DFT results

crystal	space group	case	theory	result
AuGaTeS	Cc, no. 9	-	r2SCAN+rVV10	lattice contribution to the thermal conductivity along a at room temperature (Boltzmann transport, r2SCAN functional) 0.93 W/mK; lattice thermal cond. κ_latt ∥ b (T = 300 K, r2SCAN, Boltzmann eq.) 0.45 W/mK; κ_L along c at room temperature (r2SCAN-BTE) 1.10 W/mK; thermal-conductivity-weighted median phonon mean free path at room temperature from r2SCAN BTE calculations 5.3 nm; Tr(κ_L)/3 of the isotopically pure material at room temperature (BTE, r2SCAN functional) 0.73 W/mK; relative weight of four-phonon processes in the scattering of heat-conducting phonons at room temperature (r2SCAN Boltzmann transport) 35.4 %
Ca3CoIrO6	R-3c, no. 167	-	r2SCAN	shear modulus μ 46 GPa; Young's modulus of elasticity 124 GPa
HgZn3Te4	I-42m, no. 121	temperature: 600, bands: hse06, carriers: electrons, doping: 19	strained cells' levels (r2SCAN, without spin-orbit coupling)	conduction-band deformation potential 6.7 eV
Bi2CuFeO6	P2_1/c, no. 14	-	r2SCAN+U	largest local moment 3.82 μ_B; spontaneous magnetization 0.30 T; energetic preference for ferromagnetism over the lowest-lying alternative ordering 96 meV per magnetic atom